formula & space group & case & functional & energy relative to the unstrained cell [meV/atom] & uniaxial stress, positive in tension [GPa] \\
\hline
h-BN & P63/mmc & -0.8% uniaxial strain along [1-100] & GFN1-xTB (tight binding) & 1.430 & -6.280 \\